Calculated properties

Within PBE0-D3(BJ) on r2SCAN+rVV10 geometries, the reaction Ta-O + NH3 → Ta-NH2 + H-O of one molecule with one Ta-O bond in amorphous Ta2O5 (lowest found in a search over such bonds) (remark: barely checked against measurements; a learned potential made the glass; probably about 0.2 eV too low, to judge by coupled cluster on molecules; the search is unsure in glasses with a metal; the attacked bond doesn't fully break; includes a lasting rearrangement of the glass; a higher saddle may lie on the way) is found to have a transition-state energy (relative to the free gas and the empty glass) of -0.02 eV.

The reaction Ru(PhEt)(Et-chd) → Ru(PhEt)* + Et-chd (Ru(PhEt)(Et-chd) = (1-ethyl-1,4-cyclohexadiene)(ethylbenzene)ruthenium) at a full inhibitor layer of acetylacetone (enol) (bound by Hacac + NH2* → C5H7O2* + NH3; 3.4 per nm²), less one molecule per cell, on amorphous Si3N4 with 4.3 NH2 and 4.3 NH per nm² (1.16 nm² cell) was studied in rev-vdW-DF2//r2SCAN+rVV10 (remark: not checked against measurements; from a constrained structure, not a true saddle; its edge-sharing tetrahedra may be unusually reactive; one patch of a glass that a learned potential made; the slab has a lower form), where its transition-state energy (relative to the separated reactants) equals 0.36 eV, its activation barrier (from the adsorbed state) equals 1.08 eV and its shift of the transition-state energy by the inhibitor (inhibited less uninhibited surface, each at its best site) equals -1.14 eV.

The reaction [C6H17N2Si]* + HfCpCl3 → Cl* + [C6H17N2Si]Hf(C5H5)Cl2* (HfCpCl3 = trichloro(cyclopentadienyl)hafnium) at a full inhibitor layer of bis(dimethylamino)dimethylsilane (bound by SiMe2(NMe2)2 → SiC6H17N2* + ½ H2; 1.9 per nm²) on clean (0001) surface of ruthenium (1.57 nm² of surface per supercell) was studied in r2SCAN+rVV10 (remark: not checked against measurements; from a constrained structure, not a true saddle), where its transition-state energy (relative to the separated reactants) equals 0.60 eV and its activation barrier (from the adsorbed state) equals 1.20 eV.

Within optB88-vdW//r2SCAN+rVV10, the reaction MoO2Cl2 → MoO2Cl* + Cl* at a full inhibitor layer of CF3COOH (bound by CF3COOH → C2O2F3* + ½ H2; 5.6 per nm²) on clean TiN(100) (1.78 nm² of surface per supercell) (remark: not checked against measurements; a higher saddle may lie on the way; its electronic state is in doubt) is found to have a transition-state energy (relative to the separated reactants) of 2.73 eV, an activation barrier (from the adsorbed state) of 3.08 eV and a shift of the transition-state energy by the inhibitor (inhibited less uninhibited surface, each at its best site) of 6.22 eV.

The reaction [C4H7O]* + MoOCl4 → Cl* + [C4H7O]MoOCl3* at a full inhibitor layer of butanal (bound by butanal → C4H7O* + ½ H2; 4.0 per nm²) on bare W(110) (1.48 nm² cell) was studied in r2SCAN+rVV10 (remark: not checked against measurements; the top may be a constrained point on the way into the layer), where its transition-state energy (relative to the separated reactants) equals -1.30 eV.

Within ωB97M-V//r2SCAN+rVV10, the reaction [C6H5S]* + Hf(NMe2)4 → NMe2* + [C6H5S]Hf(NMe2)3 (Hf(NMe2)4 = tetrakis(dimethylamido)hafnium) at a full inhibitor layer of benzenethiol (bound by PhSH + OH* → C6H5S* + H2O; 4.2 per nm²) on amorphous HfO2 with 6.7 OH per nm² (1.19 nm² cell) (remark: not checked against measurements; from a constrained structure, not a true saddle; one patch of a glass that a learned potential made) is found to have a transition-state energy (relative to the separated reactants) of 1.22 eV and an activation barrier (from the adsorbed state) of 2.05 eV.

The reaction O-[C3H9Si]* + AlMe2(OiPr) → O-AlMe(OiPr)* + [C3H9Si]Me (AlMe2(OiPr) = isopropoxodimethylaluminium) at a full inhibitor layer of (dimethylamino)trimethylsilane (bound by SiMe3(NMe2) + H* → SiC3H9* + C2H7N; 2.7 per nm²) on a-Al2O3 slab with 7.2 surface OH per nm² (1.11 nm² of surface per supercell) was studied in ωB97M-V//r2SCAN+rVV10 (remark: not checked against measurements; one patch of a glass that a learned potential made; the slab has a lower form), where its transition-state energy (relative to the separated reactants) equals 0.07 eV, its activation barrier (from the adsorbed state) equals 1.51 eV, its reaction energy (from the separated reactants to the adsorbed products) equals -0.77 eV and its reaction energy (from the separated reactants to the separated products) equals -0.42 eV.

Within optB88-vdW//r2SCAN+rVV10, the reaction HfCp(NMe2)3 → C11H22HfN3* + H* (by C-H scission; HfCp(NMe2)3 = (cyclopentadienyl)tris(dimethylamido)hafnium) at a full inhibitor layer of hexanethiol (bound by HexSH → C6H13S* + ½ H2; 6.1 per nm²) on clean (111) surface of copper (1.48 nm² of surface per supercell) (remark: not checked against measurements; a surface atom is drawn up, over an unknown barrier; from a constrained structure, not a true saddle; its electronic state is in doubt) is found to have a transition-state energy (relative to the separated reactants) of 3.97 eV, an activation barrier (from the adsorbed state) of 4.63 eV and a shift of the transition-state energy by the inhibitor (inhibited less uninhibited surface, each at its best site) of 4.50 eV.

Within HSE06-D3(BJ)//r2SCAN+rVV10, the reaction Ru(tmm)(CO)3 → Ru(tmm)(CO)2* + CO (Ru(tmm)(CO)3 = tricarbonyl(trimethylenemethane)ruthenium) at a full inhibitor layer of trimethoxy(phenyl)silane (bound by SiPh(OMe)3 + H* → SiC8H11O2* + CH4O; 2.1 per nm²) on a-SiO2 slab with 4.1 surface OH per nm² (1.45 nm² of surface per supercell) (remark: not checked against measurements; one patch of a glass that a learned potential made; the slab has a lower form) is found to have a transition-state energy (relative to the separated reactants) of 2.03 eV, an activation barrier (from the adsorbed state) of 2.72 eV, a shift of the transition-state energy by the inhibitor (inhibited less uninhibited surface, each at its best site) of 1.08 eV, a reaction energy (from the separated reactants to the adsorbed products) of 1.62 eV and a reaction energy (from the separated reactants to the separated products) of 1.80 eV.

The reaction Hf(NMe2)4 → C8H23HfN4* + H* (by C-H scission; Hf(NMe2)4 = tetrakis(dimethylamido)hafnium) at a full inhibitor layer of butylphosphonic acid (bound by BuPO3H2 → PC4H10O3* + ½ H2; 5.9 per nm²), less one molecule per cell, on clean (110) surface of molybdenum (1.54 nm² of surface per supercell) was studied in optB88-vdW//r2SCAN+rVV10 (remark: not checked against measurements; a structure isn't fully relaxed; from a constrained structure, not a true saddle; the inhibitors move aside, over an unknown barrier; the reference layer relaxed to a lower form), where its transition-state energy (relative to the separated reactants) equals 6.67 eV, its activation barrier (from the adsorbed state) equals 7.49 eV and its shift of the transition-state energy by the inhibitor (inhibited less uninhibited surface, each at its best site) equals 9.44 eV.

Within PBE0-D3(BJ) on r2SCAN+rVV10 geometries, the reaction Ga-O + H2 → Ga-H + H-O of one molecule with one Ga-O bond in InGaZnO4 in the amorphous state (lowest-lying among such bonds considered) (remark: barely checked against measurements; a learned potential made the glass; probably about 0.2 eV too low, to judge by coupled cluster on molecules; the search is unsure in glasses with a metal; reducing the cations instead may be far more favourable; the attacked bond doesn't fully break) is found to have a transition-state energy (relative to the free gas and the empty glass) of 0.93 eV.

Within rev-vdW-DF2 on r2SCAN+rVV10 geometries, the reaction Si-O + NH3 → Si-NH2 + H-O of one molecule with one Si-O bond in Al2SiO5 in the amorphous state (averaged over 3 representative bonds) (remark: barely checked against measurements; a learned potential made the glass; probably about 0.2 eV too low, to judge by coupled cluster on molecules; the search is unsure in glasses with a metal; at some sites the attacked bond doesn't fully break; at some sites a higher saddle may lie on the way) is found to have a transition-state energy (relative to the free gas and the empty glass) of 2.22 eV.